Simulation summary

Task: estimate the PBE0-D3(BJ) on r2SCAN+rVV10 geometries result for one HCl molecule in a-SiO2 (remark: not checked against measurements; a learned potential made the glass).
Answer: 5-cell median of the bottleneck energy on the easiest permeation path through the glass, relative to the permeant in vacuum 1.22 eV and median diffusion barrier over 5 cells (highest point on the lowest-barrier path through the glass, relative to the lowest-energy site) 1.67 eV